Computed values

- Y2O3 (amorphous), one He atom: r2SCAN+rVV10 (remark: not checked against measurements; a learned potential made the glass; in some cells counted from a lower form of the glass) median E_a for permeation (highest transition state on the easiest route through the glass vs. the free gas, n = 5 cells) 1.40 eV, ZPVE-corrected permeation energy barrier (top of the easiest percolation path through the glass, free gas taken as zero, median over 5 cells) 1.49 eV, median percolation barrier for diffusion through 5 glass cells, each measured from its deepest site 1.13 eV, zero-point-corrected migration barrier (maximum along the most favorable pathway through the glass, referenced to the deepest site, median of 5 simulation cells) 1.16 eV
- GeSe2 (amorphous), one Ne atom, at one cell's bottleneck, in a ring of 11 Ge and 11 Se atoms, centred 2.49 Å from the nearest atom of the undisturbed glass, closest contact Ne to Se 2.75 Å: rev-vdW-DF2 on r2SCAN+rVV10 geometries (remark: not checked against measurements; a learned potential made the glass; the top is approximate, as no saddle converged) bottleneck energy of the easiest permeation path through the glass, relative to the permeant in vacuum 0.38 eV, overall diffusion barrier along the optimal minimum-energy path (MEP) through the glass, referenced to the lowest-energy site 0.48 eV
- amorphous Al3O3N, one Kr atom, at one cell's bottleneck, in a ring of 5 Al, 3 N and 2 O atoms, centred 1.85 Å from the nearest atom of the undisturbed glass, closest contact Kr to Al 2.33 Å: r2SCAN on r2SCAN+rVV10 geometries (remark: not checked against measurements; a learned potential made the glass; bonds of the glass change; a lower path may be missing) bottleneck energy of the easiest permeation path through the glass, relative to the permeant in vacuum 8.18 eV, overall diffusion barrier along the optimal minimum-energy path (MEP) through the glass, referenced to the lowest-energy site 4.99 eV
- TiSi2O6 (amorphous), one N2 molecule, at one cell's bottleneck, in a ring of 2 Ti, 4 Si and 6 O atoms, centred 2.24 Å from the nearest atom of the undisturbed glass, closest contact N to O 2.55 Å: PBE0-D3(BJ) on r2SCAN+rVV10 geometries (remark: not checked against measurements; a learned potential made the glass; bonds of the glass change) bottleneck energy of the easiest permeation path through the glass, relative to the permeant in vacuum 1.17 eV, overall diffusion barrier along the optimal minimum-energy path (MEP) through the glass, referenced to the lowest-energy site 1.46 eV
- hydrogenated a-SiCN containing 21 atom % H (Si46N32C26H28 supercell), one NH3 molecule, at one cell's bottleneck, in a ring of 10 Si, 6 C and 4 N atoms, centred 1.79 Å from the nearest atom of the undisturbed glass, closest contact H to N 1.85 Å: r2SCAN on r2SCAN+rVV10 geometries (remark: not checked against measurements; the glass is a bond-switching model; for the intact gas, which may also react with the glass) bottleneck energy of the easiest permeation path through the glass, relative to the permeant in vacuum 0.67 eV
- Na2Si2O5 (amorphous), one N2 molecule, at one cell's bottleneck, in a ring of 3 Na, 3 Si and 6 O atoms, centred 1.04 Å from the nearest atom of the undisturbed glass, closest contact N to Na 2.43 Å: r2SCAN on r2SCAN+rVV10 geometries (remark: not checked against measurements; a learned potential made the glass; bonds of the glass change; a lower path may be missing) bottleneck energy of the easiest permeation path through the glass, relative to the permeant in vacuum 1.68 eV, overall diffusion barrier along the optimal minimum-energy path (MEP) through the glass, referenced to the lowest-energy site 1.59 eV
- Si40C44H60 model of a-SiC:H at 42 at% H, one CO molecule, at one cell's bottleneck, in a ring of 9 Si and 9 C atoms, centred 1.61 Å from the nearest atom of the undisturbed glass, closest contact C to H 1.85 Å: rev-vdW-DF2 on r2SCAN+rVV10 geometries (remark: not checked against measurements; the glass is a bond-switching model; for the intact gas, which may also react with the glass) bottleneck energy of the easiest permeation path through the glass, relative to the permeant in vacuum 1.78 eV, overall diffusion barrier along the optimal minimum-energy path (MEP) through the glass, referenced to the lowest-energy site 2.14 eV
- amorphous SiO_x network with stoichiometry x = 1.75 (represented by Si40O70), one NH3 molecule: r2SCAN+rVV10 (remark: not checked against measurements; the glass is a bond-switching model; in some cells a lower path may be missing) median E_a for permeation (highest transition state on the easiest route through the glass vs. the free gas, n = 5 cells) 0.42 eV, ZPVE-corrected permeation energy barrier (top of the easiest percolation path through the glass, free gas taken as zero, median over 5 cells) 0.58 eV, median percolation barrier for diffusion through 5 glass cells, each measured from its deepest site 1.11 eV, zero-point-corrected migration barrier (maximum along the most favorable pathway through the glass, referenced to the deepest site, median of 5 simulation cells) 1.15 eV
- OSG network (SiCOH) of composition Si22C22O33H66 with as many CH3 groups as silicon atoms, one Cl2 molecule, at one cell's bottleneck, centred 2.22 Å from the nearest atom of the undisturbed glass, closest contact Cl to H 2.73 Å: r2SCAN+rVV10 (remark: not checked against measurements; the glass is a bond-switching model; for the intact gas, which may also react with the glass; what the saddle joins is unconfirmed; the barrier is only a lower bound for its path; a lower path may be missing) bottleneck energy of the easiest permeation path through the glass, relative to the permeant in vacuum 0.06 eV, overall diffusion barrier along the optimal minimum-energy path (MEP) through the glass, referenced to the lowest-energy site 0.43 eV, zero-point energy correction to the permeation barrier 0.02 eV
- CaMgSi2O6 (amorphous), one H2 molecule, at one cell's bottleneck, in a ring of 1 Mg, 4 Si and 5 O atoms, centred 1.88 Å from the nearest atom of the undisturbed glass, closest contact H to Mg 1.98 Å: PBE0-D3(BJ) on r2SCAN+rVV10 geometries (remark: not checked against measurements; a learned potential made the glass; bonds of the glass change; a lower path may be missing) bottleneck energy of the easiest permeation path through the glass, relative to the permeant in vacuum 0.90 eV, overall diffusion barrier along the optimal minimum-energy path (MEP) through the glass, referenced to the lowest-energy site 0.95 eV
- Zr2Al2O7 (amorphous), one Ar atom, at one cell's bottleneck, in a ring of 6 Zr and 6 O atoms, centred 1.05 Å from the nearest atom of the undisturbed glass, closest contact Ar to O 2.49 Å: PBE0-D3(BJ) on r2SCAN+rVV10 geometries (remark: not checked against measurements; a learned potential made the glass; bonds of the glass change; one of the path's saddles is unconfirmed, so the barrier may be too low; a lower path may be missing) bottleneck energy of the easiest permeation path through the glass, relative to the permeant in vacuum 6.70 eV, overall diffusion barrier along the optimal minimum-energy path (MEP) through the glass, referenced to the lowest-energy site 4.82 eV
- amorphous Y2Si2O7, one Ar atom, at one cell's bottleneck, in a ring of 2 Y, 3 Si and 5 O atoms, centred 1.68 Å from the nearest atom of the undisturbed glass, closest contact Ar to O 2.43 Å: PBE0-D3(BJ) on r2SCAN+rVV10 geometries (remark: not checked against measurements; a learned potential made the glass) bottleneck energy of the easiest permeation path through the glass, relative to the permeant in vacuum 2.93 eV, overall diffusion barrier along the optimal minimum-energy path (MEP) through the glass, referenced to the lowest-energy site 2.44 eV